Crystal, Space group, Case, Method, Result
MnNpSe₄, P2/m, -, r²SCAN+rVV10, site-projected magnetic moment of Mn 3.48 μB; site-projected magnetic moment of Np 3.02 μB
Ti₃Nb₂, I4/mmm, -, r2SCAN, D(EF) 1.21 per eV per atom
Na₂Cu₂(P₂O₇)F₂, C2/c, -, r2SCAN, B/G ratio 1.92; speed of sound (longitudinal) 5.17 km/s; vt 2.86 km/s; average acoustic velocity 3.19 km/s; ΘD 420 K; minimum lattice thermal conductivity κ_min 1.2 W/mK
MnIn3O6, R-3, -, r²SCAN+U, avg. Bader charge (Mn) 1.78 e; avg. Bader charge (In) 1.96 e; avg. Bader charge (O) -1.28 e
IrSiS, P2₁/c, -, r2SCAN, elastic constant C46 -24.1 GPa
LaMgAuZn, F-43m, -, r2SCAN, absorptive part of the interband relative permittivity at 3 eV 9.6; absorptive part of the interband relative permittivity at 5 eV 5.7
TiF₄, C2/c, -, r²SCAN+rVV10 shifted to the HSE06 gap, photon energy hν at the 1 per micron onset of direct absorption 7.34 eV; theoretical onset energy in excess of the band gap Eg 0.10 eV; photon energy hν at the 10 per micron onset of direct absorption 7.40 eV; absorption coefficient at 589 nm from direct transitions 0.00 per μm; ideal solar cell efficiency for a 0.5 μm thick absorber with direct absorption only 0.0 %
NaTcRhP2, I-4m2, -, r2SCAN, Re(ε) at 633 nm 8.2; dielectric loss factor ε″ at 633 nm wavelength 16
Sn3GeSe4, Pm, -, r²SCAN+rVV10, shear modulus 19.9 GPa; E-modulus 48.9 GPa; lateral contraction ratio ν 0.23; ρ 5.88 g/cm^3; inverse volume compressibility 28.3 GPa; universal anisotropic index 1.6
YRu₂IrB, P4/mmm, -, r2SCAN, "perceptual lightness L* 72; CIE a* 0.00; color parameter b* -9; CIE 1976 a,b chroma 9"
Mg₈In₃, C2/m, -, r2SCAN, bulk elastic modulus 44 GPa
Sc₂Pt₄Si₃, Cmce, -, r2SCAN, density of states at the Fermi energy including spin-orbit interaction 0.32 per eV per atom; E_coh with spin-orbit coupling 5.80 eV atom⁻¹
LaYAsS, R3m, -, r²SCAN+rVV10, La-5d N(EF) per eV per La atom 0.55; La-4f N(EF) per eV per La atom 0.11; Y-4d N(EF) per eV per Y atom 0.46; As-4s N(EF) per eV per As atom 0.002; As-4p N(EF) per eV per As atom 0.080; S-3p N(EF) per eV per S atom 0.056
Ba₃GdIrO₆, R3̄c, 193Ir Mössbauer spectrum, r2SCAN, Ir IS vs. Ir metal -1.85 mm/s
Y₃RhSi₃, C2/m, -, r2SCAN, avg. Bader charge (Y) 1.57 e; avg. Bader charge (Rh) -1.26 e; avg. Bader charge (Si) -1.15 e
YZn₃, Pnma, -, r2SCAN, avg. Bader charge (Y) 1.62 e; avg. Bader charge (Zn) -0.54 e
CoNi₄Zn₅, P4/mmm, -, r2SCAN, saturation magnetic polarisation Js 0.14 T; P(EF) -9 %
2H-NbS₂, -, -, r²SCAN+rVV10, bare plasma frequency ωpl 4.17 eV; rms Fermi velocity ⟨v_F²⟩^(1/2) 4.64 ×10⁵ m/s; product of resistivity and mean free path 14.1 ×10⁻¹⁶ Ω m²; minimum plasma frequency 1.81 eV; largest intraband plasma frequency 4.95 eV; electrical resistivity times electron mean free path (ρ·λ) for transport along the best axis 10.2 ×10⁻¹⁶ Ω m²
Zr2SbAs, P63/mmc, -, r2SCAN, absolute value of the nuclear quadrupole coupling constant of antimony 50.5 MHz; highest-frequency Sb NQR line 15.1 MHz; arsenic electric field gradient (Vzz) 1.70 ×10²¹ V/m²; η of the EFG at As 0.00; absolute value of the nuclear quadrupole coupling constant of arsenic 12.8 MHz; highest-frequency As NQR line 6.39 MHz
Tl₂FePuO₈, P1̄, -, r2SCAN, E_form -1.47 eV atom⁻¹
Y₃PtZn₃, Imm2, -, r2SCAN, total spin magnetization with SOC 0.38 μB per formula unit
C15H6F4INO, P21, -, HSE06, theoretical direct band gap 3.72 eV; theoretical energy gap including spin-orbit interaction 3.70 eV; theoretical lowest direct energy gap with spin–orbit effects 3.70 eV
Zn₃Sn, P1̄, -, r2SCAN, atomic volume 18.3 Å^3/atom
AgInHfTe₃, P2₁/m, -, r²SCAN+rVV10, E above hull 79 meV atom⁻¹; cohesive energy Ec 3.89 eV atom⁻¹; ρ 7.48 g/cm^3; formation energy per atom including spin-orbit coupling -0.550 eV atom⁻¹